crystal	symmetry	system	theory	remark	result
Cu₄CaCdSi₂Te₈	Amm2, No. 38	-	PET-OMat-S (machine-learned potential)	-	E_f -0.28 eV atom⁻¹
Y₃Ag₃SnSe₈	R3̄m, No. 166	Cd-on-Ag substitution, 1/6 substitution	DFT-LDA	doubtful: it includes the strain energy of another functional's geometry	energy of substitution -0.99 eV
Ta₂WCu	-	(110) slab, roughly 9 Å in thickness, outermost Cu sites occupied by Ag	DFT-LDA	-	DOS within ~0.2 eV of E_F 0.845 states/eV per atom
KLiPdCl6	P312	(11-20) surface, 9.4 Å film	optB88-vdW	doubtful: it includes the strain energy of another functional's geometry	surface energy per unit area 0.45 J/m²